First-principles data

1. Co3AuSb12 in R-3, neutral Co vacancy, 32-atom cell, from the pure elements: PBEsol E_f 1.49 eV
2. CuBaP₂O₇ in P-1, neutral V_O defect (site 6 of 7), 44-atom supercell, elemental reference states: PBEsol E_f 4.11 eV
3. Ti₈C₄NO₃ in R-3m, neutral N_C defect (site 2 of 2), 32-atom supercell, elemental reference states: HSE06 (remark: doubtful: it includes the strain energy of another functional's geometry) E_f -1.43 eV
4. Zr5Sn3N in P63/mcm, neutral Zr vacancy (17-fold site), 36-atom cell, from the pure elements: PBEsol E_f 3.48 eV
5. BaClBr in Pnma, neutral Br vacancy, 24-atom cell, from the pure elements: HSE06 E_f 4.25 eV
6. Cu₃Sr₂Se₂O₂ in I4/mmm, neutral Seᵢ defect, 36-atom supercell, elemental reference states: HSE06 (remark: doubtful: it includes the strain energy of another functional's geometry) E_f 2.41 eV
7. Ni₃Co₄ in P6₃/m, neutral V_Ni defect, supercell of 28 atoms, under nickel-rich conditions: HSE06 (remark: doubtful: it includes the strain energy of another functional's geometry) E_f 0.95 eV
8. Ga8P6AsSb in Amm2, neutral Ga vacancy (next to 3 P and 1 Sb), 32-atom cell, from the pure elements: r²SCAN+D3(BJ) (remark: doubtful: it includes the strain energy of another functional's geometry) E_f 3.35 eV